First-principles data

PET-OMat-S (machine-learned potential) run on WIrCu (space group P4/nmm) finished: bulk modulus = 223 GPa
PET-OMAD-S (machine-learned potential) run on monoclinic Mo₂SiGe₃ (space group #8) finished: bulk modulus = 177 GPa
DFT (PBEsol) run on orthorhombic CsMgAuTe₂ (space group #67) finished: bulk modulus = 18 GPa
PET-MAD-S 1.6 (machine-learned potential) run on tetragonal Sr₂SbH (space group #129) finished: bulk modulus = 36 GPa
MACE-MPA-0 (machine-learned potential) run on orthorhombic CsCuClBr (space group #63) finished: bulk modulus = 18 GPa
DFT (PBEsol) run on trigonal Sr₃Ag₂Cd₂P₄ (space group #164) finished: bulk modulus = 62 GPa
DFT (PBEsol) run on orthorhombic Ta₂MoAsP₂ (space group #38) finished: bulk modulus = 210 GPa
PET-MAD-S 1.6+D3(BJ) (machine-learned potential) run on monoclinic CdThBr₆ (space group #12) finished: bulk modulus = 18 GPa